First-principles data

Ruddlesden–Popper Sr<sub>3</sub>Ti<sub>2</sub>O<sub>7</sub> (I4/mmm), N on the O site (NO) (site 3 of 3), 3.57% N; LAK (remark: doubtful); calculated widest gap near the Fermi level 1.128 eV; vs expt.: undoped Sr3Ti2O7 (layered perovskite, I4/mmm): band gap 3.2 eV